At the r2SCAN+rVV10 level, Na3Sr4Al5 (P63/mmc) shows a ρ of 2.69 g/cc, an energy relative to competing phases of 83 meV/atom, a crystal binding energy relative to isolated atoms of 2.62 eV per atom and a D(E$_{F}$) of 0.49 per eV per atom.

According to r2SCAN+rVV10, Zn3P2S8 (P-4n2) has a ρ of 3.13 g/cc, an energy relative to competing phases of -9 meV/atom and a crystal binding energy relative to isolated atoms of 3.41 eV per atom.

According to r2SCAN, orthorhombic SrLaPt (Pnma) has a ρ of 7.70 g/cc, an energy relative to competing phases of 54 meV/atom, a crystal binding energy relative to isolated atoms of 4.60 eV per atom and a D(E$_{F}$) of 0.84 per eV per atom.

At the r2SCAN+rVV10 level, La4Sb3Te (I4/mmm) shows a ρ of 6.31 g/cc, an energy relative to competing phases of 0 meV/atom, a crystal binding energy relative to isolated atoms of 5.12 eV per atom and a D(E$_{F}$) of 0.29 per eV per atom.

At the r2SCAN level, rhombohedral CaLu$_{2}$Co$_{9}$ (R-3m) shows a ρ of 8.91 g/cc, an energy relative to competing phases of 53 meV/atom, a crystal binding energy relative to isolated atoms of 4.51 eV per atom and a D(E$_{F}$) of 0.84 per eV per atom.

According to r2SCAN+rVV10, LiGaSe2 (Pna21) has a ρ of 4.22 g/cc, an energy relative to competing phases of -73 meV/atom and a crystal binding energy relative to isolated atoms of 3.55 eV per atom. As measured, LiGaSe2 (Pna21) has a density of 4.24 g/cm³ (single crystal, calculated from X-ray cell).

At the r2SCAN level, Ni2TiSi (Fm-3m) shows a ρ of 6.79 g/cc, an energy relative to competing phases of 111 meV/atom, a crystal binding energy relative to isolated atoms of 5.29 eV per atom and a D(E$_{F}$) of 0.54 per eV per atom.

According to PBEsol, orthorhombic Y$_{3}$Cu$_{4}$Si$_{4}$ (Immm) has a ρ of 5.86 g/cc, an energy relative to competing phases of -6 meV/atom and a D(E$_{F}$) of 0.21 per eV per atom.

According to r2SCANh, monoclinic Cd$_{15}$ReO$_{8}$Te$_{8}$ (C2) has a ρ of 6.64 g/cc and an energy relative to competing phases of 239 meV/atom.

According to r2SCANh, triclinic ordered Ag$_{2}$ZnSiSe$_{3.875}$S$_{0.125}$ (P1) has a ρ of 5.36 g/cc and an energy relative to competing phases of 3 meV/atom.

According to r2SCAN, monoclinic ordered ZnGeAs$_{0.5}$P$_{1.5}$ (C2) has a ρ of 4.49 g/cc, an energy relative to competing phases of 4 meV/atom and a crystal binding energy relative to isolated atoms of 3.24 eV per atom.

According to r2SCAN, Fe2CoPt5 (P4/mmm) has a ρ of 16.79 g/cc, an energy relative to competing phases of 5 meV/atom, a crystal binding energy relative to isolated atoms of 5.60 eV per atom and a D(E$_{F}$) of 0.46 per eV per atom.

According to r2SCAN+rVV10, orthorhombic ordered InAs$_{0.75}$P$_{0.25}$ (Pmm2) has a ρ of 5.41 g/cc, an energy relative to competing phases of 2 meV/atom and a crystal binding energy relative to isolated atoms of 3.27 eV per atom.

According to r2SCAN, cubic NpGe$_{3}$ (Pm-3m) has a ρ of 9.82 g/cc, an energy relative to competing phases of 43 meV/atom, a crystal binding energy relative to isolated atoms of 4.34 eV per atom and a D(E$_{F}$) of 0.63 per eV per atom.

At the rev-vdW-DF2 level, cubic SiF$_{4}$ (silicon tetrafluoride) (I-43m) shows a ρ of 2.15 g/cc and an energy relative to competing phases of -3144 meV/atom. As measured, SiF4 (I-43m) has a density of 2.18 g/cm³.

At the r2SCAN+rVV10 level, tetragonal Ba$_{3}$P$_{2}$ (barium phosphide) (I-42d) shows a ρ of 4.50 g/cc, an energy relative to competing phases of -26 meV/atom and a crystal binding energy relative to isolated atoms of 4.01 eV per atom.